Simulation summary

compound; functional; remark; r(C···Si) of the scissile bond in the transition structure [Å]; ν_imag of the transition state (magnitude, slab frozen) [cm^-1]; q_Bader(ads) at the TS [e]; ΔZPE‡ (forward) [eV]
dissociation step *SiHCH2CHCH2 → *CH2CHCH2 + *SiH on the (100) facet of CoSi terminated by both Co and Si; rev-vdW-DF2; -; 2.28; 177; -0.23; -0.02
SiClCH2CHCH2(ads) → CH2CHCH2(ads) + SiCl(ads) on PtSi(011) with Si termination, axes b < a < c; rev-vdW-DF2; the barrier may be far too high, as the path may not begin at the reactant's lowest pose; 2.69; 61; -0.12; -0.03
splitting of SiF3CH3* into CH3* and SiF3* on the CoSi2(111) surface with silicon as the outermost layer; rev-vdW-DF2; -; 2.20; 394; -0.26; -0.07
the reaction cyclo[C(CH2CH3)(SiCl2)CHCHCHCH]* → (EtCp)* + SiCl2* on Ru/Si-terminated CsCl-type RuSi(110); rev-vdW-DF2; -; 2.92; 127; -0.12; -0.05